First-principles data

rev-vdW-DF2 gives the dissociation of adsorbed CH₃C(O)₂CHC(CH₃)O into adsorbed acetylacetonate and adsorbed O on Ir(100) (acac: acetylacetonate) (remark: this method missed its lab check) a transition-state energy relative to the adsorbed reactant of 0.13 eV.

PBEsol on HSE06 geometries gives a Si dangling bond (backed by two N and one O) with added O (charge -1; 0.1 Å into the amorphous Si3N4 from the interface; nearest its centre are O at 0.8 Å, Si at 0.8 Å and O at 2.0 Å) in a stack of SiO₂ with an underlying Si₃N₄ layer (remark: atoms' shifts narrowly missed their lab check; one small model of the interface; a lower structure may be missing) a defect-induced Si 2p BE shift in the initial-state approximation (one atom, 2.8 Å from the defect center) of -0.07 eV, a defect-induced O 1s BE shift in the initial-state approximation (one atom, 2.9 Å from the defect center) of -0.21 eV, a defect-induced Si 2p core-level binding energy shift (initial-state approximation, single atom at 3.0 Å from the defect centre, lower-valued of 2 groups there) of -0.13 eV, a defect-induced chemical shift of the silicon 2p binding energy (initial state, one atom, higher-valued of 2 environments at 3.0 Å from the defect centre) of -0.05 eV, a defect-induced O 1s core-level binding energy shift (initial-state approximation, single atom at 3.1 Å from the defect centre, lower-valued of 2 groups there) of -0.36 eV and a defect-induced chemical shift of the oxygen 1s binding energy (initial state, one atom, higher-valued of 2 environments at 3.1 Å from the defect centre) of -0.14 eV.

transition-state theory on r2SCAN+rVV10 with PBEsol's prefactor predicts that one Mn atom adsorbed on the Pt(111) slab with an applied equibiaxial tensile strain of 3% (remark: not checked against measurements; the slab's magnetism may be an artefact; only a scale, as the barrier is under 3 kT) has an adatom hop rate per path along the easy diffusion direction at 400 °C of 2.1e+11 s⁻¹.

DFT-r2SCAN predicts that a Zn atom (bonded to 4 O; 2.68 Å from the defect) at interstitial H (charge -1; as a hydroxyl; nearest metals Zn at 2.4 Å, Ga at 2.4 Å, Zn at 2.5 Å, Zn at 2.7 Å and Zn at 2.7 Å) in amorphous ternary oxide containing gallium and zinc in a mole ratio of 1 to 5 (remark: such values missed their lab check; a learned potential made the glass; metals trap two of the electrons, and in HSE06 such forms are almost never as stable as charge +1; includes a lasting rearrangement of the glass) has a C_Q(⁶⁷Zn) of 43.6 MHz and an EFG asymmetry parameter η of 0.08.

DFT-HSE06 predicts that the O-Be pair (OAs–BeGa) in zinc-blende gallium arsenide (charge -1, spin 1/2, about Cs symmetry, nucleus: Ga with 4 As at 2.44 to 2.46 Å, 4.06 Å from the atom with the most spin) (remark: this charge is never the stable one) has a Voronoi spin population of the atom of 0.028 electrons, a s-orbital spin population in the atom's PAW sphere of 0.008 electrons, a site-projected net spin of p character (PAW sphere) of 0.013 electrons and an integrated d spin density inside the atomic PAW sphere of 0.004 electrons.

RPBE//rev-vdW-DF2 predicts that the reaction CH₃F* → CH₃* + F* on Si-terminated ZrSi₂(021) (axes c < a < b) (remark: a structure isn't fully relaxed; the reactant is unbound in this method, so this means little) has a transition-state energy relative to the adsorbed reactant of 0.83 eV.

DFT-r2SCAN gives Si₃Ge (P-4m2) doped with thallium to 3.8×10²⁰ cm⁻³ (3.12% of the germanium sites) (long-range-ordered alloy, regularly spaced neutral dopants, constrained to the pristine r2SCAN cell) (remark: the same calculation in HSE06 missed its lab check) a spin-orbit-induced change in the Drude effective mass of the dopant-free host with the same number of holes in rigid bands of 8 %.

LAK ΔSCF on r2SCAN geometries predicts that a hydroxyl's O at interstitial H (charge -1; with two electrons trapped on metals) in amorphous ternary oxide containing indium and zinc in a mole ratio of 1 to 5 (remark: a learned potential made the glass; without the cell's charged background, about 0.2 eV higher per unit of positive charge; most sites may ionize in a larger cell; some sites include a lasting rearrangement of the glass; most sites are probably less stable than at charge +1) has a mean O 1s core-level binding-energy shift over 24 sites (relative to the O mean in the defect-free film) of 1.23 eV, an O 1s core-level binding energy shift relative to the O average in the defect-free film (minimum over 24 sites) of 0.23 eV, an E_b(O 1s, highest of 24 sites) − E_b(O 1s, defect-free film mean) of 2.06 eV, a mean O 1s binding-energy shift of the 8 sites coordinated by 1 In and 2 Zn, referenced to the mean for O in the defect-free film of 1.38 eV, a mean O 1s core-level binding-energy shift over the 3 sites bonded to 2 Zn (relative to the O mean in the defect-free film) of 0.77 eV and a mean O 1s core-level binding-energy shift over the 11 sites bonded to 3 Zn (relative to the O mean in the defect-free film) of 1.31 eV.

transition-state theory on RPBE//r2SCAN+rVV10 gives the reaction Sb(CH3)3(g) → Sb(CH3)2* + CH3* (dissociative adsorption; Sb(CH3)2 goes to the Sb atom and CH3 to the Ga atom) at two bonded surface atoms (bare Ga and bare Sb) on clean GaSb (110) facet (1.58 nm² surface cell) (remark: r2SCAN+rVV10 missed its lab check on barriers; a higher saddle may lie on the way) a log10 r (r in s⁻¹ per free site), from the gas phase at 1 Torr and 400 °C of -11.9, a log10 r (r in s⁻¹ per free site), from the gas phase at 1 Torr and 550 °C of -9.4 and a log10 r (r in s⁻¹ per free site), from the gas phase at 1 Torr and 700 °C of -7.7.

DFT-r2SCAN predicts that an O atom (neighbours Ga at 1.86 Å (which has 4 O), Ga at 1.90 Å (3 O), Ga at 1.92 Å (4 O); 2.38 Å from the defect) at an O vacancy holding one H (charge +1; as H on metal; the missing O was bonded to 2 Ga and 2 Zn; nearest metals Ga at 1.7 Å, Ga at 2.2 Å, Zn at 2.5 Å, Zn at 2.5 Å and Zn at 2.9 Å) in amorphous Ga-Zn oxide (Ga:Zn = 2:1) (remark: such values missed their lab check; a learned potential made the glass) has a ¹⁷O quadrupole coupling C_Q (eQV_zz/h) of 6.12 MHz and an EFG asymmetry parameter η of 0.59.

rev-vdW-DF2 predicts that subsurface interstitial N under the Si-terminated NbSi2(10-12) surface (the most weakly bound atom of an adsorbed layer of 4.9 N atoms/nm² (5 per cell), with the others left on the surface, most stable site 2.15 to 4.3 Å deep) has a largest atomic displacement in the host lattice caused by all the cell's nitrogen atoms together of 1.07 Å and a N-induced host strain energy (supercell total for all N atoms) of 3.40 eV.

transition-state theory on HSE06-D3(BJ)//r2SCAN+rVV10 predicts that the reaction (O)2Ti(NMe2)2* + H2O → (O)2Ti(NMe2)(OH)* + HNMe2 (co-reactant's ligand exchange; following O-H* + Ti(NMe2)4 → O-Ti(NMe2)3* + HNMe2 and then O-H* + O-Ti(NMe2)3* → (O)2Ti(NMe2)2* + HNMe2; the grafted Ti is bonded to two O of the surface) on OH-terminated anatase TiO₂(001) with 4.7 terminal OH groups per nm² (1.28 nm² surface cell) (remark: r2SCAN+rVV10 missed its lab check on barriers; other bonds change too; the starting fragment isn't quite the equation's) has a common logarithm of the rate constant in s⁻¹ for the adsorbed reactant to cross the barrier at 100 °C of 1.1, a common logarithm of the rate constant in s⁻¹ for the adsorbed reactant to cross the barrier at 200 °C of 3.4, a common logarithm of the rate constant in s⁻¹ for the adsorbed reactant to cross the barrier at 300 °C of 4.9 and a common logarithm of the rate constant in s⁻¹ for the adsorbed reactant to cross the barrier at 400 °C of 6.0.